DFT results

Pd at an interstitial site in ferroelectric lithium niobate (R3c, rhombohedral) was studied in DFT (r2SCAN) (remark: the guest may have taken a host atom's site), where its Bader charge of the Pd atom (defect charge +4) equals 1.52 e, its Bader charge of the Pd atom (defect charge +3) equals 1.30 e, its Bader charge of the Pd atom (defect charge +2) equals 1.07 e and its Bader charge of the Pd atom (defect charge 0) equals 0.34 e. Pd at an interstitial site in cubic In3AlAs4 (P-43m, cubic) (an ordered alloy) was studied in r²SCAN+rVV10, where its Bader charge of the Pd atom (defect charge +1) equals -0.35 e and its Bader charge of the Pd atom (defect charge 0) equals -0.49 e. Within DFT (r2SCAN), interstitial Pd in zinc-blende AlP (F-43m) (remark: this charge state isn't settled) is found to have a Bader charge of the Pd atom (defect charge +2) of -0.26 e and a Bader charge of the Pd atom (defect charge +1) of -0.40 e. A Pd atom occupying a Zr lattice site in HfZrO4 (HZO) (Cmmm, orthorhombic) was studied in DFT (r2SCAN) (remark: this charge state isn't settled), where its Bader charge of the Pd atom (defect charge +2) equals 1.51 e.